r2SCAN run on V_O–H complex near the a-ZrO₂/a-Al₂O₃ interface, a-Al₂O₃ side of interface 1, d = 0.9 Å (remark: one site in one model; the glass itself may hold the carrier; a nearby site is lower; a lower state of another sort isn't counted; the same calculation in HSE06 missed its lab check) finished: +1/0 trap level above the valence band edge of amorphous ZrO₂ = 3.86 eV
TASK run on an O vacancy with added N near the interface of amorphous ZrO2 on amorphous SiO2, 0.3 Å into the amorphous ZrO2 from interface 1 (remark: one site in one model; a metastable level in HSE06; the passivant doesn't stay bonded at the defect; includes a wider rearrangement of the stack; an unsure charge correction; the same calculation in HSE06 missed its lab check) finished: +5/+4 trap level above the valence band edge of amorphous ZrO₂ = 1.23 eV